Within one-shot HSE06 on r2SCAN+rVV10 orbitals and geometries, a free-standing (101) film of 5 cation layers cut from polar orthorhombic (Pca21) ZrO2 (polar axis c, bare, faces named by its polarization as cut) (remark: not checked against measurements; the film left that phase as it relaxed, and what it became depends on the search; the k-mesh can miss a band edge) is found to have an IP of the P+ surface of 7.38 eV, an IP on the negative side of the polarization of 7.38 eV, an E<sub>vac</sub> − E<sub>CBM</sub> at the positive polar face of 2.07 eV, an EA (negative polar face) of 2.07 eV and a calculated band gap (counting any surface states) of 5.32 eV.

Within HSE06 on r2SCAN+rVV10 geometries, a free-standing (010) film of 6 cation layers cut from polar orthorhombic (Pca21) HfO2 (polar axis c, with 4 H2O taken up on each face per 26 Å² cell) (remark: not checked against measurements; some molecules are loosely bound and turn easily; sensitive to the arrangement of H; the k-mesh can miss a band edge) is found to have an ionisation energy (mean of both faces) of 8.65 eV, an electron affinity χ (two-surface average) of 2.49 eV and a calculated band gap (counting any surface states) of 6.17 eV.

Within one-shot HSE06 on r2SCAN+rVV10 orbitals and geometries, an unsupported (110) nanosheet comprising 8 cationic layers of orthorhombic Pca21-Hf<sub>0.5</sub>Zr<sub>0.5</sub>O<sub>2</sub> (polar axis c, Hf and Zr in alternate planes, at +3% biaxial strain, bare) (remark: this method missed its lab check; the k-mesh can miss a band edge) is found to have an IP (bulk VBM, average of both sides) of 6.92 eV.